Computed values

RbIr3O6 (space group C2/m) / PET-OMat-S (machine-learned potential) / bulk modulus B_0: 55 GPa
Ni₇Pt₂Co₂ (space group C2/m) / EAM (force field) / bulk modulus B_0: 192 GPa
Zn6SSe4Te (space group P3m1) / MACE-MPA-0 (machine-learned potential) / bulk modulus B_0: 55 GPa
NbAlPb₂O₆ (space group Fm3̄m) / BEEF-vdW / bulk modulus B_0: 167 GPa
CrHf₂N (space group P6₃/mmc) / PET-OMat-S (machine-learned potential) (remark: not the ground state) / bulk modulus B_0: 132 GPa
HgZn5Se4Te2 (space group P31m) / SevenNet-l3i5 (machine-learned potential) / bulk modulus B_0: 49 GPa
Ga₂Hf₆C (space group P4/mmm), on the lattice of Ti6Ga2C / DFT (PBEsol) / bulk modulus B_0: 276 GPa
zirconium orthogermanate (space group I4₁/amd) / DFT (r2SCAN) / bulk modulus B_0: 212 GPa [measured: ZrGeO4 (I41/a): bulk modulus 238 GPa]
SrLaRu2Pb2 (space group P4mm) / hybrid DFT (HSE06) / bulk modulus B_0: 55 GPa
Zn₄CoMn (space group Immm), on the lattice of MnRuZn4 / MACE-MPA-0 (machine-learned potential) / bulk modulus B_0: 88 GPa
Zn₃MgTe₄ (space group P4̄3m) / DFT (PBEsol) / bulk modulus B_0: 46 GPa
Pt₂HfY (space group P4/mmm) / PET-OMAD-S (machine-learned potential) / bulk modulus B_0: 134 GPa
Al₂PtRhFe₂Ti₂ (space group P4̄m2) / PET-OMat-S (machine-learned potential) / bulk modulus B_0: 189 GPa
HfMnCoSn (space group F-43m) / DFT (r2SCAN) / bulk modulus B_0: 186 GPa
Ru₂LaGe (space group Cmcm) / PET-MAD-S 1.6 (machine-learned potential) / bulk modulus B_0: 119 GPa
C15 Ni₂La / DFT (r2SCAN) / bulk modulus B_0: 110 GPa